Simulation summary

compound  space group  theory  result
SrAu3  Pnma  DFT (r2SCAN)  average interband ε₂ between 800 and 2500 nm 28
C3H11N6O3PS2  P-1  r²SCAN+rVV10  44 component of the elastic stiffness tensor in Voigt notation 9.4 GPa; 55 component of the elastic stiffness tensor in Voigt notation 14.8 GPa; 66 component of the elastic stiffness tensor in Voigt notation 8.9 GPa; 14 component of the elastic stiffness tensor in Voigt notation -1.0 GPa; 15 component of the elastic stiffness tensor in Voigt notation -8.9 GPa; 16 component of the elastic stiffness tensor in Voigt notation 2.9 GPa
Ca4Al5Si6  Cmc2_1  DFT (r2SCAN)  E_form -0.35 eV per atom
Nb4AlC2As  P-6m2  DFT (r2SCAN)  ħω_p (intraband, unscreened) 4.20 eV; minimum principal-axis bare plasma energy ħω_p,min 2.11 eV; lowest plasmon energy 21.12 eV; total solar absorptance of an opaque surface 45 %; T_vis of a 10 nm film 22 %; hyperbolic bandwidth 0.26 eV